Compound & Symmetry & System & Functional & Remark & Nearest-neighbour Mn–Se distance, charge state +1 [angstrom] & Manganese displacement from the lattice site in the +1 charge state [angstrom] & Nearest-neighbour Mn–Se distance, charge state 0 [angstrom] & Manganese displacement from the lattice site in the 0 charge state [angstrom] & Nearest-neighbour Mn–Se distance, charge state -1 [angstrom] & Manganese displacement from the lattice site in the -1 charge state [angstrom] \\
\hline
monoclinic arsenic selenide & P21/c & Mn substituting for As, Wyckoff position 4e, coordinated by 3 Se at 2.42 Å on average & r2SCAN+rVV10 & this charge state isn't settled & 2.39 & 0.42 & 2.42 & 0.35 & 2.49 & 0.34 \\